First-principles data

pristine Rh(111), band of the antisymmetric Ti-Cl stretch of Cl bonded to Rh and Ti (one mode per cell) at the reacting site after the step TiCl4 → TiCl3* + Cl*, 1.0 nm² per periodic cell
functional: r²SCAN+rVV10
remark: the product may have lower forms
average length of the stretching bonds: 2.318 angstrom
interatomic force constant along the bond axis, from the Cartesian Hessian: 7.6 eV/Å²

uncoated rutile-phase TiO$_2$(110), ordered monolayer of the carboxylic acid C5H10O2 (R-COOH → RCOO* + H*, R = butyl, H* on a surface anion), packing density 5.23 molecules/nm², 2 per supercell
functional: rev-vdW-DF2
remark: this kind of calculation missed its lab check; sensitive to the slab's thickness; such changes were mostly too negative; not every molecule is bonded to the surface; protons moved, so the layer isn't quite the equation's product
surface-dipole contribution to the work function change on coating (vacuum-level step, no band bending): -2.05 eV

c-elemental silicon, As$_{Si}$–Si$_{i}$ pair, μ$_{tot}$(q = +2) = 1 μB, μ$_{tot}$(q = +1) = 0 μB, q = +1 in a metastable atomic configuration
functional: HSE
remark: one charge is never the lowest (negative U); it has rearranged away from the named sites; the pair isn't bound at some charges; such values missed their lab check
emission bandwidth at 0 K for electron capture by a center of charge +2: 0.12 eV

a-Si$_3$N$_4$ with 4.3 NH$_2$/nm² and 4.3 NH/nm², etch step (*N)2SiF2 + HF(g) + H2O(g) → (*N)SiF3 + *NH + H2O(g) (HF breaking the Si-N back bond, with H2O as the proton's relay; once the site has reacted with 1 HF), cleavage of the 1.73 Å bond of the Si initially coordinated by F at 1.59 and 1.61 Å and N at 1.73 and 1.75 Å, cell area 1.16 nm²
functional: HSE06-D3(BJ)//r²SCAN+rVV10
remark: r2SCAN+rVV10 missed its lab check on barriers; a proton is already shared or passed in the adsorbed state; its edge-sharing tetrahedra may be unusually reactive; one patch of a glass that a learned potential made; one site of one small amorphous model; the surface is metastable, as it has a lower form
activation energy from the adsorbed state: 1.58 eV

Ti$_2$AlN (P6$_3$/mmc, #194), Fe diffusion by exchange with a vacancy, substitutional on the Al site, paired with V_Al
functional: RPBE on r²SCAN geometries
remark: not checked against measurements
vacancy–solute binding energy, positive for attraction: -0.04 eV

H_i close to the Si(001)–SiO$_2$ boundary, interface 1, 0.5 Å deep in Si, 2 bonded Si neighbours when charged +1, 1 when charged -1
functional: HSE
remark: one site in one model; its depth differs with its charge; this method missed its lab check; includes rebonding
vertical trap level E$_T$ − E$_V$(Si) for charge 0 → -1: 1.28 eV
Franck-Condon shift in the final state of the 0 → -1 charge transition: 0.44 eV
configuration-coordinate difference ΔQ between the 0 and -1 charge states: 7.1 amu^½ Å

amorphous indium gallium zinc oxide with an atomic ratio of In:Ga:Zn = 3:1:2, O atom (bonded to 2 In and 1 Zn; 2.55 Å from the defect) at an O vacancy (charge +2; the missing O was bonded to 2 In and 1 Zn; nearest metals Zn at 2.2 Å, In at 2.3 Å, In at 2.4 Å, Zn at 2.7 Å and In at 3.0 Å)
functional: LAK on r²SCAN geometries
remark: such values missed their lab check; a learned potential made the glass; includes a lasting rearrangement of the glass
¹⁷O QCC (C_Q): 4.95 MHz

Ge dangling bond bonded to two Si atoms and one Ge atom near the interface between SiO$_2$ and fully relaxed Si$_{0.25}$Ge$_{0.75}$(001), 0.9 Å into the Si0.25Ge0.75 from interface 1, total charge 0, reaction: Ge-H + H′2 → Ge-H′ + HH′
functional: r²SCAN
remark: one path at one site in one model; the products have a lower arrangement; the same calculation in HSE06 missed its lab check
E$_{FS}$ relative to isolated neutral passivated site + H$_2$(g): 0.71 eV

Ru2Al3 (I4/mmm), C trapped at a vacancy of Al, the lowest of the inequivalent Al sites
functional: r²SCAN
remark: not checked against measurements
log10 of the vacancy concentration per host atom required to trap 50% of the C at 100 °C: -31.6
log10 of the vacancy concentration per host atom required to trap 50% of the C at 400 °C: -17.7
log10 of the vacancy concentration per host atom required to trap 50% of the C at 800 °C: -11.3

HfF* -> Hf* + F* on Hf/N-terminated HfN (100)
functional: rev-vdW-DF2
remark: this method missed its lab check
E$_a$ from the adsorbed reactant: 1.24 eV

gas-phase dissociation AsMe2(NEtMe) → AsMe2 + NEtMe
functional: CCSD(T)//ωB97X-D3(BJ)
remark: not checked against measurements
bond dissociation energy at 0 K: 2.48 eV

loss of one H atom from adsorbed CHCCH to the Al/Ru-terminated RuAl(110) surface, leaving CHCC* and H*
functional: harmonic transition-state theory on optB88-vdW//rev-vdW-DF2
remark: the same calculation in rev-vdW-DF2 missed its lab check on barriers
base-10 logarithm of the forward reaction rate constant in s⁻¹ at 200 °C: 7.8
base-10 logarithm of the forward reaction rate constant in s⁻¹ at 300 °C: 8.8
base-10 logarithm of the forward reaction rate constant in s⁻¹ at 400 °C: 9.5
log10(k$_{rev}$/s⁻¹) at 300 °C, per site at unit coverages: 5.6

2H-tungsten(IV) sulfide, C$_{S}$–Mo$_{W}$ pair, 2H polytype, at the measured lattice, charge 0, Cs symmetry, local vibrational mode: the highest of 5
functional: r²SCAN
vibrational frequency in the harmonic approximation: 667 cm-1
harmonic LVM frequency (defect carbon as ¹³C instead of ¹²C): 642 cm-1

α-cristobalite SiO2(101) with 4.9 single silanols per nm², gain peak (mostly the O-H stretch of hydrogen-bonded OH bonded to Si) in the infrared difference spectrum (after less before, reacting groups only, field normal to the surface, 20 cm-1 line width) of the step O-HfI3* + H2S → O-HfI2(SH)* + HI (earlier: HfI4 binds at O-H and loses I as HI), 1.6 nm² cell
functional: r²SCAN+rVV10
remark: such values missed their lab check in r2SCAN+rVV10; the product may have lower forms
vibrational frequency in the harmonic approximation: 3424 cm-1

La at the Σ5 (310)[001] symmetric tilt grain boundary in fcc Cu, most stable site, one solute atom per 0.81 nm²
functional: r²SCAN
distance between the lanthanum solute and its closest copper neighbor: 2.80 angstrom
net Bader charge of the La solute: 1.36 e
lanthanum solute atomic volume from Voronoi analysis: 16.7 Å3

the reaction Ni(CH2CHCH2)(Cp)* + H* → Ni(CH2CHCH2)* + CpH* on Si-terminated NiSi2(111) precovered with 5.2 H per nm², 1.15 nm² cell
functional: harmonic transition-state theory on r²SCAN+rVV10//rev-vdW-DF2
remark: the same calculation in rev-vdW-DF2 missed its lab check on clean surfaces' barriers; the barrier may be too high, as the path starts above the reactants' lowest state; the barrier may be too low, as DFT didn't follow the whole path; a lower path may have been missed; DFT didn't follow the whole path; may be too fast, as any rise to the separated fragments isn't counted
log10(k$_f$/s⁻¹) at 200 °C, per site at unit coverages: -0.7
log10(k$_f$/s⁻¹) at 300 °C, per site at unit coverages: 1.8
log10(k$_f$/s⁻¹) at 400 °C, per site at unit coverages: 3.6

β-gallium sesquioxide, Ca$_{Ga}$–V$_{O}$ pair, charge +2, spin 1/2, on the Ga site with 4 O at a mean 1.84 Å and the O site with 3 Ga at a mean 1.91 Å, about C1 symmetry, nucleus: O with 3 Ga at 1.85 to 1.99 Å, 2.58 Å from the atom with the most spin
functional: PBEsol on HSE06 geometries
isotropic ¹⁷O HFCC: -18.5 MHz
uniaxial hyperfine constant b of the oxygen-17 nucleus (A∥ = a + 2b): -28.6 MHz
¹⁷O NQCC: 2.49 MHz
local spin population from Voronoi analysis: 0.179 electrons

aniline adsorbed on bare zinc-blende ZnS(110), molecular adsorbate, areal density 0.82 nm⁻²
functional: r²SCAN+rVV10
E$_{def}$,surf: 0.32 eV
adsorbate distortion energy: 0.05 eV
ΔE$_{int}$ of the deformed adsorbate and slab: -1.69 eV
ΔE$_c$,nl on adsorption (nonlocal dispersion term): -0.38 eV

4H-carborundum (P6$_3$mc, #186), S$_{C}$–V$_{Si}$ pair, 4H polytype, charge +1, spin 3/2, on the hexagonal site of Si and the quasi-cubic site of C, about Cs symmetry, nucleus: Si with 4 C at 1.85 to 1.90 Å, 1.85 Å from the atom with the most spin, mean of 2 alike
functional: DD-PBE0 on HSE06 geometries
remark: a state with opposed spins is lower; the ground state is unsure; the isotropic part lacks core polarization
isotropic ²⁹Si hyperfine parameter A$_{iso}$: 9.93 MHz
anisotropic ²⁹Si hyperfine constant b (A∥ = a + 2b): -0.17 MHz

a-In-Zn-O (cation ratio In:Zn = 1:3), Zn atom (bonded to 4 O; 3.85 Å from the defect) at an O vacancy (charge +2; the missing O was bonded to 3 In and 1 Zn; nearest metals In at 2.0 Å, Zn at 2.3 Å, In at 2.4 Å, In at 2.7 Å and In at 3.5 Å)
functional: r²SCAN
remark: such values missed their lab check; a learned potential made the glass; includes a lasting rearrangement of the glass
⁶⁷Zn C_Q: 25.6 MHz
EFG tensor asymmetry: 0.21

pristine Mo(110), band of the symmetric Mo-C stretch of C bonded to three Mo and O (one mode per cell) at the reacting site after the step Ru(dmbd)(CO)3 → Ru(dmbd)(CO)2* + CO* (dmbd = 2,3-dimethylbutadiene), 1.1 nm² per periodic cell
functional: r²SCAN+rVV10
remark: the product may have lower forms
average length of the stretching bonds: 2.104 angstrom
interatomic force constant along the bond axis, from the Cartesian Hessian: 9.7 eV/Å²
share of the assigned vibration in the band: 67 %

N$_2$H$_4$ on amorphous HfO$_2$ with fluorine at 6.7 per nm², molecular adsorbate, areal density 0.84 nm⁻²
functional: RPBE-D3//r²SCAN+rVV10
remark: not checked against measurements; one small patch, and a learned potential made the glass; the surface is metastable, as it has a lower form; a bond of the surface opens
adsorption energy, negative when adsorption is favourable: -1.57 eV

α-aluminum(III) oxide, Mg$_{Al}$–Zn$_{Al}$ pair, q = 0, S = 1, approximate C1 symmetry
functional: DD-PBE0 on HSE06 geometries
total spin-up minus spin-down population of the Al atoms: -0.03 electrons
total spin-up minus spin-down population of the Mg atoms: 0.00 electrons
total spin-up minus spin-down population of the O atoms: 1.91 electrons
total spin-up minus spin-down population of the Zn atoms: 0.13 electrons

(110) MgF$_2$, ligand transfer F* + Al(C2H5)3 → C2H5* + AlF(C2H5)2, which hands C2H5 to a top Mg atom (originally bonded to 5 F), 1.58 nm² slab cell
functional: RPBE//r²SCAN+rVV10
remark: r2SCAN+rVV10 missed its lab check on barriers; a higher saddle may lie on the way; a lower path may exist
activation energy from the adsorbed state: 1.22 eV
energy of the TS referenced to the separated reactants: 1.35 eV
activation energy of the reverse reaction, measured from the adsorbed products: 0.45 eV
overall barrier including desorption (largest rise from any state to a later one): 1.95 eV

conversion of adsorbed SiN(CH$_3$)$_2$ and H into adsorbed HN(CH$_3$)$_2$ and Si on Si-terminated HfSi(210) (axes b < c < a)
functional: harmonic transition-state theory on RPBE//rev-vdW-DF2
log10(k$_f$/s⁻¹) at 200 °C, per site at unit coverages: -2.4
log10(k$_f$/s⁻¹) at 300 °C, per site at unit coverages: 0.4
log10(k$_f$/s⁻¹) at 400 °C, per site at unit coverages: 2.3
log10(k$_{rev}$/s⁻¹) at 300 °C, per site at unit coverages: -2.4

wurtzite aluminium nitride (P6$_3$mc, #186), O$_{N}$–Sc$_{Al}$ pair, charge -1, Cs symmetry, atom: the defect's O, with 3 Al and 1 Sc as neighbours
functional: r²SCAN
on-site force constant along the stiffest axis (all other atoms fixed): 30.5 eV/Å²
self-force constant along the middle principal axis with the rest of the lattice frozen: 18.0 eV/Å²
minimum principal value of the onsite force-constant tensor Φ$_{ii}$ (all other atoms clamped): 12.5 eV/Å²

h-boron nitride, Al$_{B}$–Be$_{B}$ pair, at the measured lattice, charge +1, spin 1, about C1 symmetry, nucleus: N with 2 B at 1.44 to 1.45 Å and 1 Be at 1.58 Å, 2.73 Å from the atom with the most spin
functional: r²SCAN on HSE06 geometries
remark: in a test radical the isotropic part was over 25% off the all-electron value
isotropic part of the nitrogen-14 hyperfine tensor: 8.57 MHz
¹⁴N dipolar HFCC A$_{dip}$ (A∥ = A$_{iso}$ + 2A_dip): 7.74 MHz

wolfram (W) (Im$\bar{3}$m, #229), isolated 1.12 nm thick (110) slab, slab of 5 atomic layers, ordered O adlayer (7 atoms/nm²) on the top surface
functional: PBEsol + non-self-consistent spin-orbit coupling on rescaled r²SCAN geometries
density of states at the Fermi energy per conductor atom: 0.590 states/(eV atom)

rutile tin(IV) oxide (P4$_2$/mnm, #136), N$_{O}$ center, total magnetization (μB): 0 for q = +5, 1 for q = +4
functional: HISS
remark: it has rearranged away from the named sites; the same atoms are lower as another defect; an unsure charge correction; this method missed its lab check
(+5/+4) CTL above the VBM: 0.79 eV
(+5/+4) CTL below the CBM: 3.26 eV

amorphous indium gallium zinc oxide with an atomic ratio of In:Ga:Zn = 2:3:1, O atom (bonded to 2 In and 1 Ga; to 3 In and 1 Ga without the defect; 2.95 Å from the defect) at interstitial H (charge +1; as a hydroxyl; nearest metals Ga at 2.4 Å, Ga at 2.5 Å, In at 2.7 Å, Ga at 2.9 Å and Ga at 3.0 Å)
functional: LAK on r²SCAN geometries
remark: such values missed their lab check; a learned potential made the glass
¹⁷O QCC (C_Q): 3.07 MHz

bare (111) surface of cubic bixbyite In$_2$O$_3$, surface O atom (bonded to 3 In, and to Xe of the adsorbate; 0.1 Å above the adsorbate-free surface's top heavy atom) beside reacted XeF2 (split into FXe (on O) and F (on In)), coverage 0.56 × 10¹⁴ cm⁻²
functional: HSE06 ΔSCF on r²SCAN+rVV10 geometries
remark: its lab check passed, but had no case like this; other products may be lower
O 1s core-level binding energy (CLBE, from the surface's pre-adsorption vacuum level, aligned to one measured peak): 535.88 eV
O 1s core-level shift with respect to the substrate line: 0.98 eV

bilayer of GaSe-type In2SSe (S-In-In-Se from the bottom) in AbbA BccB stacking, registry given bottom first, anions in caps
functional: LDA
remark: not checked against measurements
van der Waals gap (distance between facing atomic planes): 2.831 angstrom
electrostatic potential difference (vacuum above minus vacuum below): 332.4 mV
interlayer shear mode (SM) frequency for rigid layers: 15.4 cm-1
interlayer breathing mode of rigid layers: 25.9 cm-1